Task: estimate the one-shot HSE06 on r2SCAN+rVV10 orbitals and geometries result for a free-standing (011) film of 8 cation layers cut from polar orthorhombic (Pca21) ZrO2 (polar axis c, with 3 NH3 taken up on each face per 38 Å² cell) (remark: not checked against measurements; it may have no barrier to the lower form; some molecules are loosely bound and turn easily; sensitive to the arrangement of H; only metastable; the k-mesh can miss a band edge).
Answer: ionization energy at the positive polar face 4.40 eV, ionization potential (IP) of the negative polar face 5.23 eV, EA (positive polar face) 0.75 eV, electron affinity (EA) on the face with negative polarisation charge 1.58 eV and calculated VBM–CBM gap (counting any surface states) 3.65 eV

Q: What does HSE06 on r2SCAN+rVV10 geometries give for a free-standing (101) film of 8 cation layers cut from polar orthorhombic (Pca21) Hf0.5Zr0.5O2 (polar axis c, Hf and Zr in alternate planes, with 1 × (OH⁻ added on the positive face and H⁺ added on the negative face) per 37 Å² cell) (remark: not checked against measurements; sensitive to the arrangement of H; the k-mesh can miss a band edge)?
A: The ionization energy at the positive polar face is 6.95 eV, the ionization potential (IP) of the negative polar face is 6.72 eV, the EA (positive polar face) is 1.61 eV, the electron affinity (EA) on the face with negative polarisation charge is 1.38 eV and the calculated VBM–CBM gap (counting any surface states) is 5.34 eV.

Q: What does one-shot HSE06 on r2SCAN+rVV10 orbitals and geometries give for a free-standing slab model of the (110) surface of polar orthorhombic Pmn2_1 HfO2 containing 5 cation layers (-3% biaxially strained bare slab, indexed to a 3.4 × 5.1 × 3.8 Å cell) (remark: this method missed its lab check; the k-mesh can miss a band edge)?
A: The IP (bulk VBM, average of both sides) is 8.25 eV.